Computed values

HSE06 gives polar orthorhombic (Pca21) Hf₀.₂₅Zr₀.₇₅O₂ with Ge on 3.12% of the cation sites (stress-free, one quasi-random Zr24Hf7GeO64 cell) (remark: not checked against measurements) a mean optical permittivity of 4.60.